Computed values

| crystal | space group | theory | result |
|---|---|---|---|
| MgPd2Te | P4/mmm | r2SCAN | shortest Mg–Pd distance 2.88 Å; shortest Pd–Te distance 2.88 Å |
| K3Cu2HgCl9 | C2/m | r2SCAN+rVV10 | shortest Cu–Cl distance 2.34 Å; shortest Hg–Cl distance 2.58 Å; shortest K–Cl distance 3.39 Å |